First-principles data

We ran r²SCAN+D4 on rhombohedral Au4Zn (0001) (R-3m) (11.4 Å film) and found that its density of states within about 0.2 eV of the Fermi level is 0.257 states/eV per atom.
We ran HSE06 on trigonal SnGe4Si7 (P3m1) and found that its calculated widest gap near the Fermi level is 0.296 eV and its calculated gap between filled and empty levels is 0.296 eV.
When orthorhombic MnPt3Cu (Cmcm) is calculated with SevenNet-l3i5 (machine-learned potential) (remark: not the ground state; without LO-TO splitting), the highest zone-center phonon frequency is 301 cm⁻¹.
We ran LDA on germanium at the antimony position (Ge_{Sb}) in tetragonal Y2SbTe (P4/mmm) (1 in 8) and found that its density of states within about 0.4 eV of the Fermi level is 0.326 states/eV per atom.
When orthorhombic Ir2Pt (Cmcm) is calculated with PBEsol, the density of states within about 0.2 eV of the Fermi level is 1.155 states/eV per atom.
We ran LDA on platinum at the rhodium position (Pt_{Rh}) (next to 8 Al and 6 Ni) in tetragonal RhNiAl2 (P4/mmm) (16.7% Pt) and found that its density of states within about 0.4 eV of the Fermi level is 0.514 states/eV per atom.
When tetragonal Ta5VSi2 (P-4m2) is calculated with PBEsol, the transverse speed of sound in a polycrystal is 2.470 km/s and the elastic Debye temperature is 328.9 K.
We ran r²SCAN+SOC on monoclinic MgIrP (010) (P21/c) (7.7 Å film) and found that its calculated band gap is 0.00 eV.
When a neutral missing tellurium atom (Va_{Te}) (next to 1 V and 2 Zr) in a sheet of Zr2VTe6 (27-atom cell) is calculated with r2SCAN (remark: doubtful), the net spin moment of the cell is 5.706 μB.
When bromine at the sulfur position (Br_{S}) (site 3 of 3) in monoclinic CdHg2S3 (Cc) (1 in 18) is calculated with HSE06, the calculated widest gap near the Fermi level is 0.852 eV and the calculated gap between filled and empty levels is 0.000 eV.
We ran PET-MAD-S 1.6 (machine-learned potential) on monoclinic Ba2GeNAs (P21/m) and found that its lowest optical phonon at the zone centre (negative if imaginary) is 50.67 cm⁻¹.
We ran PBEsol on triclinic Fe4PdNi7 (001) (P-1) (18.4 Å film) and found that its net magnetic moment is 1.32 μB per atom.